Relaxed structures from a DFT study of interstitial H at the perfect screw dislocation in BN (F-43m)

They can include metastable forms and reference structures, such as a clean host or a free molecule. Learned potentials proposed many of the starting structures, and made any amorphous part.

The defect in the dipole's cell (B288HN288, charge -1), relaxed in r2SCAN:
577
Lattice="13.5706 -12.5353 1.2763 13.1723 12.5353 -1.2763 0 0 10.2107" pbc="T T T"
N 7.886 5.993 -0.606
B 9.379 6.498 -0.477
N 9.383 8.042 -0.453
N 10.88 3.885 -0.353
N 16.786 6.031 -0.355
B 18.265 6.56 -0.429
N 15.319 3.93 -0.272
B 12.357 4.419 -0.31
B 16.792 4.467 -0.327
N 12.35 5.982 -0.334
B 13.824 6.519 -0.309
N 13.817 8.083 -0.284
B 10.857 8.575 -0.339
B 15.286 8.621 -0.277
N 10.858 10.129 -0.251
N 13.873 1.822 -0.156
B 15.334 2.363 -0.191
N 15.268 10.189 -0.199
B 12.308 10.677 -0.169
N 12.47 -0.291 0.029
B 9.506 0.195 0.009
B 25.096 0.223 0.009
B 2.74 0.286 0.023
B 13.912 0.253 -0.019
N 8.151 -0.383 0.245
B 7.048 0.39 0.243
N 2.707 1.853 0.167
N 11.045 -2.399 0.252
B 4.157 2.401 0.25
N 4.159 3.955 0.339
N 19.956 -2.336 0.448
N 9.574 -4.479 0.456
B 19.949 -3.891 0.502
B 8.083 -1.856 0.481
N 7.129 1.867 0.505
B 22.006 2.361 0.51
N 22.017 3.92 0.524
B 5.637 4.479 0.456
B 20.416 0.459 0.582
B 7.133 6.538 0.6
B 21.469 -1.879 0.749
B 6.575 -3.895 0.768
N 6.572 -2.331 0.815
N 20.513 1.962 0.806
B 8.65 2.333 0.792
N 8.641 3.893 0.764
B 19.012 4.486 0.824
N 10.126 5.968 0.846
N 19.011 6.041 0.804
N 5.088 -4.413 0.867
N 17.533 3.956 0.938
B 10.132 4.41 0.866
B 11.605 6.498 0.921
B 16.043 6.543 0.943
N 11.603 8.056 0.949
B 17.544 2.391 1.018
N 13.104 3.904 0.999
B 14.576 4.442 0.993
N 14.568 6.007 0.967
N 16.035 8.109 0.966
B 13.071 8.596 1.004
B 3.552 -1.805 1.084
N 21.548 -0.386 1.078
N 11.661 1.797 1.079
N 16.079 1.85 1.108
B 13.122 2.337 1.079
N 13.059 10.16 1.084
B 14.512 10.705 1.121
N 25.856 -0.291 1.247
N 19.06 -0.201 1.248
B 22.935 0.201 1.247
B 16.106 0.281 1.248
N 10.288 -0.318 1.342
N 14.662 -0.264 1.299
N 3.498 -0.233 1.253
B 11.716 0.224 1.265
B 0.547 0.255 1.294
B 4.921 0.326 1.333
B 14.705 -1.83 1.428
N 11.863 -10.737 1.475
B 13.315 -10.195 1.474
B 13.263 -3.936 1.548
N 13.248 -2.374 1.467
N 17.688 -2.324 1.534
B 10.297 -1.878 1.526
B 19.148 -1.752 1.522
N 4.906 1.881 1.524
N 13.3 -8.628 1.556
B 14.767 -8.089 1.559
N 14.762 -6.526 1.586
B 11.798 -6.032 1.634
B 16.237 -5.988 1.608
N 11.795 -4.472 1.605
N 16.23 -4.426 1.583
B 17.71 -3.889 1.62
N 22.811 1.783 1.604
B 10.325 -8.116 1.693
N 10.322 -6.555 1.712
N 8.835 -2.415 1.703
B 6.365 2.413 1.707
N 19.212 -6.507 1.754
B 8.828 -3.947 1.776
N 6.388 3.947 1.781
N 20.707 -4.446 1.869
B 21.253 4.448 1.887
N 7.887 5.993 1.947
B 7.328 -5.992 1.955
N 7.33 -4.436 1.961
B 7.886 4.441 1.951
B 22.205 -3.955 2.052
N 22.215 -2.424 2.125
H 21.347 -0.387 2.08
B 19.768 2.412 2.11
N 19.758 3.964 2.062
B 9.379 6.499 2.074
B 18.266 6.559 2.124
N 9.381 8.046 2.098
B 4.338 -3.895 2.202
B 5.787 -1.792 2.25
N 9.427 1.779 2.228
N 10.88 3.885 2.2
B 12.357 4.418 2.243
B 16.792 4.466 2.225
N 12.35 5.981 2.219
N 16.786 6.03 2.198
B 13.824 6.519 2.243
B 10.857 8.576 2.213
N 4.318 -2.323 2.281
B 23.678 -1.885 2.301
N 18.29 1.88 2.3
B 10.897 2.316 2.28
N 15.32 3.93 2.28
N 13.817 8.083 2.269
B 15.286 8.621 2.276
N 10.855 10.131 2.299
N 13.875 1.822 2.397
B 15.336 2.364 2.361
N 15.268 10.189 2.354
B 12.307 10.677 2.383
N 1.303 -0.262 2.53
N 23.675 -0.32 2.486
N 5.696 -0.203 2.533
B 13.915 0.253 2.535
B 18.316 0.326 2.453
N 12.472 -0.29 2.583
N 16.871 -0.234 2.567
B 9.506 0.195 2.562
B 25.098 0.224 2.567
B 2.741 0.286 2.577
N 14.075 -10.711 2.708
B 15.527 -10.167 2.743
N 15.463 -2.346 2.746
B 12.501 -1.856 2.721
B 16.927 -1.8 2.734
N 2.707 1.853 2.72
B 11.096 -10.215 2.828
N 15.516 -8.603 2.825
N 14.011 -4.45 2.835
B 15.483 -3.91 2.826
N 11.045 -2.399 2.805
N 8.151 -0.383 2.798
B 7.047 0.39 2.796
B 4.157 2.4 2.803
N 11.079 -8.644 2.91
B 12.55 -8.113 2.865
B 16.984 -8.062 2.879
N 12.545 -6.549 2.888
N 16.983 -6.505 2.907
B 14.017 -6.012 2.862
B 11.05 -3.955 2.892
N 4.159 3.954 2.891
B 9.573 -6.03 3.035
B 18.464 -5.976 2.981
N 9.574 -4.48 3.009
N 18.461 -4.418 2.959
N 19.96 -2.343 3.023
B 8.083 -1.856 3.034
B 22.02 2.328 3.048
B 5.637 4.479 3.009
B 19.951 -3.896 3.058
N 7.129 1.867 3.058
N 22.012 3.895 3.073
N 8.083 -6.53 3.165
B 7.133 6.535 3.154
B 6.575 -3.896 3.321
N 20.508 1.863 3.339
B 8.65 2.333 3.345
N 8.641 3.893 3.316
N 5.088 -4.414 3.421
N 6.572 -2.332 3.369
B 21.46 -1.89 3.367
B 10.131 4.41 3.418
B 19.013 4.477 3.375
N 10.125 5.968 3.397
N 19.012 6.034 3.356
N 17.534 3.952 3.491
B 14.576 4.442 3.546
N 14.568 6.007 3.52
B 11.605 6.498 3.473
B 16.042 6.542 3.496
N 11.602 8.057 3.5
N 16.034 8.108 3.519
B 3.552 -1.806 3.636
N 21.521 -0.391 3.585
B 20.404 0.399 3.615
N 11.661 1.797 3.632
B 13.122 2.337 3.632
B 17.543 2.391 3.574
N 13.104 3.904 3.551
B 13.071 8.596 3.556
N 13.058 10.16 3.636
N 16.083 1.849 3.66
B 14.511 10.705 3.673
N 14.67 -0.263 3.849
N 25.853 -0.292 3.799
N 3.498 -0.233 3.806
N 19.072 -0.211 3.847
B 11.716 0.224 3.817
B 22.888 0.197 3.828
B 0.546 0.255 3.847
B 16.119 0.282 3.799
N 10.288 -0.318 3.895
B 4.921 0.325 3.886
N 11.866 -10.737 4.028
B 13.318 -10.195 4.027
N 13.25 -2.373 4.019
B 14.709 -1.83 3.98
N 13.301 -8.628 4.109
B 14.768 -8.089 4.112
N 14.763 -6.526 4.138
N 16.231 -4.427 4.136
B 13.264 -3.936 4.1
N 17.691 -2.327 4.093
B 10.297 -1.878 4.078
B 19.165 -1.795 4.127
N 4.905 1.881 4.077
B 10.325 -8.125 4.245
B 11.798 -6.034 4.187
B 16.237 -5.988 4.161
N 11.795 -4.474 4.157
B 17.71 -3.893 4.175
N 22.806 1.772 4.156
N 10.319 -6.562 4.264
N 19.212 -6.508 4.307
B 8.827 -3.949 4.329
N 8.835 -2.417 4.255
B 6.365 2.413 4.26
N 6.388 3.946 4.334
N 20.706 -4.45 4.424
B 21.253 4.436 4.44
B 7.329 -5.997 4.508
N 7.329 -4.439 4.514
B 7.886 4.44 4.504
N 7.886 5.991 4.5
B 22.205 -3.958 4.609
N 19.76 3.947 4.609
B 9.379 6.498 4.626
N 9.381 8.042 4.648
N 22.214 -2.426 4.679
B 19.741 2.407 4.692
B 18.266 6.555 4.676
B 4.338 -3.895 4.755
N 4.318 -2.324 4.834
B 5.786 -1.792 4.802
N 9.427 1.779 4.78
B 10.897 2.316 4.833
N 10.88 3.885 4.753
N 15.32 3.929 4.833
B 12.357 4.419 4.795
B 16.792 4.465 4.779
N 12.35 5.982 4.771
N 16.786 6.028 4.75
B 13.824 6.519 4.796
N 13.817 8.083 4.821
B 10.856 8.576 4.765
B 15.285 8.621 4.828
B 23.675 -1.882 4.856
N 13.875 1.822 4.949
N 18.281 1.875 4.86
B 15.336 2.363 4.915
N 10.855 10.129 4.85
N 15.267 10.189 4.906
B 12.305 10.677 4.935
N 23.664 -0.326 5.038
N 1.302 -0.262 5.082
N 12.472 -0.291 5.133
N 5.696 -0.203 5.086
N 16.866 -0.237 5.123
B 9.505 0.195 5.115
B 25.088 0.222 5.119
B 2.74 0.285 5.129
B 13.916 0.252 5.086
B 18.297 0.315 5.053
N 14.075 -10.712 5.261
B 15.527 -10.167 5.296
N 15.461 -2.348 5.299
B 12.5 -1.857 5.272
B 16.924 -1.807 5.292
B 7.047 0.39 5.349
N 2.707 1.852 5.273
B 11.094 -10.222 5.382
N 15.515 -8.603 5.378
B 12.549 -8.116 5.418
B 16.983 -8.063 5.432
N 12.543 -6.551 5.441
B 14.016 -6.014 5.415
N 14.01 -4.452 5.387
B 11.049 -3.957 5.445
B 15.481 -3.912 5.379
N 11.045 -2.4 5.357
N 8.15 -0.384 5.35
B 4.157 2.4 5.356
N 4.158 3.954 5.444
N 11.076 -8.65 5.463
N 16.982 -6.506 5.46
B 18.463 -5.978 5.534
N 18.459 -4.421 5.512
B 9.571 -6.035 5.587
N 9.573 -4.484 5.562
B 19.949 -3.899 5.613
N 19.946 -2.342 5.563
B 8.083 -1.857 5.587
N 7.129 1.866 5.611
B 22.01 2.327 5.617
N 22.01 3.892 5.629
B 5.637 4.478 5.561
N 8.082 -6.539 5.716
B 7.132 6.536 5.706
B 6.575 -3.898 5.873
N 6.571 -2.333 5.921
B 21.457 -1.86 5.904
N 20.503 1.864 5.9
B 8.65 2.333 5.897
N 8.641 3.893 5.869
B 19.011 4.473 5.934
N 10.125 5.968 5.95
N 19.012 6.031 5.905
N 5.088 -4.416 5.973
N 17.532 3.951 6.045
B 10.131 4.411 5.97
B 11.605 6.499 6.026
B 16.042 6.543 6.048
N 21.519 -0.389 6.14
B 17.538 2.388 6.14
N 13.104 3.904 6.104
B 14.575 4.441 6.099
N 14.567 6.007 6.072
N 11.602 8.057 6.053
N 16.034 8.109 6.071
B 13.07 8.597 6.109
B 3.551 -1.806 6.189
B 20.414 0.386 6.179
N 11.66 1.797 6.184
N 16.078 1.848 6.213
B 13.122 2.337 6.184
N 13.058 10.16 6.188
B 14.51 10.705 6.226
N 10.288 -0.319 6.447
N 14.663 -0.265 6.399
N 25.85 -0.293 6.35
N 3.497 -0.233 6.359
N 19.063 -0.214 6.395
B 11.716 0.224 6.369
B 22.869 0.194 6.39
B 0.543 0.254 6.399
B 4.921 0.325 6.438
B 16.11 0.279 6.357
B 14.703 -1.832 6.532
N 11.862 -10.741 6.58
B 13.315 -10.198 6.581
N 13.247 -2.375 6.571
N 17.683 -2.33 6.645
B 10.296 -1.879 6.63
N 4.905 1.881 6.63
N 13.299 -8.63 6.661
B 14.766 -8.091 6.665
N 14.761 -6.528 6.691
B 11.796 -6.036 6.739
B 16.235 -5.99 6.714
N 11.793 -4.476 6.71
N 16.228 -4.429 6.689
B 13.262 -3.938 6.653
B 17.706 -3.895 6.729
B 19.16 -1.794 6.68
N 22.801 1.768 6.712
B 10.322 -8.128 6.801
N 10.318 -6.564 6.817
N 8.835 -2.417 6.807
B 6.365 2.413 6.812
N 19.211 -6.509 6.859
B 8.827 -3.95 6.881
N 6.388 3.947 6.887
N 20.704 -4.449 6.973
B 21.247 4.438 6.997
B 7.328 -6 7.06
N 7.329 -4.441 7.065
B 7.886 4.441 7.056
N 7.886 5.993 7.052
B 22.204 -3.954 7.156
N 22.215 -2.434 7.219
N 19.754 3.952 7.162
B 9.379 6.499 7.179
B 18.265 6.558 7.227
N 9.382 8.043 7.201
B 4.337 -3.895 7.306
N 9.427 1.779 7.333
B 19.741 2.395 7.272
N 10.88 3.885 7.305
B 12.357 4.419 7.348
B 16.79 4.466 7.333
N 12.35 5.982 7.324
N 16.785 6.03 7.302
B 13.824 6.519 7.349
B 10.856 8.577 7.318
N 4.318 -2.323 7.386
B 23.67 -1.881 7.406
B 5.786 -1.792 7.354
N 18.276 1.87 7.416
B 10.897 2.316 7.385
N 15.318 3.93 7.385
N 13.817 8.083 7.374
B 15.285 8.621 7.38
N 10.856 10.131 7.404
N 13.873 1.822 7.501
B 15.333 2.362 7.469
N 15.267 10.189 7.459
B 12.306 10.677 7.488
N 1.301 -0.262 7.634
N 23.669 -0.331 7.591
N 5.696 -0.203 7.638
B 13.912 0.252 7.638
B 18.302 0.293 7.617
N 12.469 -0.291 7.686
N 16.847 -0.24 7.668
B 9.505 0.195 7.667
B 25.083 0.22 7.672
B 2.74 0.285 7.681
N 14.072 -10.713 7.814
B 15.525 -10.168 7.849
N 15.452 -2.352 7.85
B 12.498 -1.858 7.825
B 16.909 -1.808 7.84
N 2.706 1.852 7.826
B 11.083 -10.225 7.939
N 15.514 -8.604 7.931
N 14.007 -4.454 7.94
B 15.476 -3.915 7.931
N 11.044 -2.4 7.909
N 8.151 -0.383 7.902
B 7.047 0.39 7.901
B 4.157 2.4 7.908
N 11.073 -8.651 8.017
B 12.545 -8.118 7.972
B 16.982 -8.064 7.984
N 12.541 -6.553 7.994
N 16.981 -6.508 8.012
B 14.014 -6.016 7.967
B 11.048 -3.957 7.997
N 4.158 3.954 7.997
B 9.57 -6.035 8.14
B 18.462 -5.978 8.087
N 9.572 -4.483 8.114
N 18.456 -4.423 8.064
N 19.935 -2.341 8.097
B 8.083 -1.857 8.139
B 5.637 4.479 8.114
B 19.946 -3.894 8.16
N 7.129 1.866 8.164
B 21.969 2.327 8.195
N 22.005 3.902 8.185
N 8.081 -6.536 8.268
B 7.132 6.539 8.258
B 6.575 -3.897 8.425
B 21.452 -1.833 8.415
B 8.65 2.333 8.45
N 8.641 3.894 8.421
N 5.087 -4.414 8.524
N 6.572 -2.332 8.473
N 20.486 1.89 8.475
B 10.131 4.411 8.523
B 19.009 4.487 8.482
N 10.125 5.968 8.503
N 19.01 6.04 8.456
N 17.531 3.955 8.596
N 14.568 6.007 8.625
B 11.605 6.499 8.579
B 16.042 6.543 8.601
N 11.602 8.057 8.606
N 16.034 8.109 8.624
B 3.551 -1.806 8.741
N 21.533 -0.414 8.666
N 11.66 1.797 8.737
B 13.121 2.337 8.737
B 17.54 2.388 8.689
N 13.104 3.904 8.657
B 14.575 4.442 8.652
B 13.07 8.596 8.661
N 13.058 10.16 8.741
N 16.075 1.849 8.766
B 14.511 10.705 8.779
N 18.983 -0.25 8.913
N 25.852 -0.293 8.903
N 3.497 -0.233 8.911
B 11.715 0.224 8.922
B 22.84 0.167 8.929
B 16.103 0.279 8.905
N 10.288 -0.318 8.999
N 14.657 -0.265 8.952
B 0.544 0.254 8.951
B 4.921 0.326 8.99
N 11.856 -10.742 9.136
B 13.311 -10.198 9.134
N 13.245 -2.375 9.124
B 14.7 -1.832 9.084
B 20.389 0.353 9.103
N 13.297 -8.631 9.214
B 14.765 -8.091 9.218
N 14.76 -6.529 9.244
N 16.224 -4.433 9.241
B 13.261 -3.938 9.206
N 17.668 -2.341 9.194
B 10.297 -1.878 9.183
B 19.121 -1.779 9.185
N 4.905 1.881 9.182
B 11.795 -6.036 9.292
B 16.234 -5.991 9.266
N 11.793 -4.475 9.262
B 17.701 -3.897 9.279
N 22.788 1.778 9.279
B 10.317 -8.127 9.354
N 10.317 -6.561 9.37
N 19.212 -6.507 9.412
B 8.827 -3.948 9.433
N 8.835 -2.416 9.36
B 6.365 2.413 9.365
N 6.388 3.947 9.439
N 20.705 -4.446 9.525
B 21.249 4.454 9.546
B 7.328 -5.994 9.612
N 7.329 -4.437 9.617
B 7.886 4.441 9.609
B 22.207 -3.956 9.709
N 19.75 3.985 9.713
N 22.228 -2.44 9.78
B 19.761 2.444 9.782
B 4.337 -3.895 9.859
N 4.318 -2.323 9.939
B 5.786 -1.792 9.907
N 9.427 1.779 9.886
B 10.897 2.316 9.938
B 23.675 -1.886 9.96
N 18.279 1.878 9.962
B 18.276 0.292 10.14
N 1.302 -0.262 10.187
N 23.679 -0.32 10.15
N 5.696 -0.203 10.191
N 16.835 -0.239 10.227
N 14.073 -10.712 10.366
B 15.525 -10.167 10.401
N 15.453 -2.351 10.404
B 12.499 -1.857 10.379
B 16.909 -1.805 10.391
B 11.077 -10.225 10.491
N 15.515 -8.603 10.483
B 12.545 -8.116 10.523
B 16.983 -8.063 10.537
N 12.542 -6.551 10.546
B 14.015 -6.015 10.52
N 14.008 -4.453 10.493
B 15.477 -3.914 10.484
N 11.073 -8.647 10.569
N 16.982 -6.506 10.565
B 18.464 -5.976 10.639
N 18.459 -4.418 10.616
B 11.049 -3.955 10.55
B 9.572 -6.029 10.692
N 8.082 -6.526 10.821
